We ran r2SCAN meta-GGA on the Ta 4f core level of Ta4C3N [Pm-3m] (reference: tantalum, in space group 229) and found that its binding energy relative to the Fermi level is 23.69 eV, its core-electron binding energy shift (ΔCEBE) is 2.09 eV, its core-level binding energy shift due to initial-state effects is 2.07 eV and its screening contribution to the core-level shift is 0.02 eV.
When Hf 4f core-level photoemission in HfTe₃ [P2₁/m] (reference: hafnium, in space group 194) is calculated with r2SCAN meta-GGA, the binding energy relative to the Fermi level is 15.13 eV, the core-electron binding energy shift (ΔCEBE) is 0.93 eV, the core-level binding energy shift due to initial-state effects is 0.78 eV and the screening contribution to the core-level shift is 0.14 eV.
We ran r2SCAN meta-GGA on the Nb 3d core level of Ti3P-type Nb3Si [P42/n] (reference: niobium, in space group 229) and found that its binding energy relative to the Fermi level is 202.84 eV, its core-electron binding energy shift (ΔCEBE) is 0.54 eV, its core-level binding energy shift due to initial-state effects is 0.51 eV and its screening contribution to the core-level shift is 0.03 eV.
We ran r2SCAN meta-GGA on Ca 2p core-level photoemission in mayenite electride (Al₇Ca₆O₁₆) (reference: calcium, in space group 225) and found that its binding energy relative to the Fermi level is 346.99 eV, its core-electron binding energy shift (ΔCEBE) is 0.79 eV, its core-level binding energy shift due to initial-state effects is -0.14 eV and its screening contribution to the core-level shift is 0.94 eV.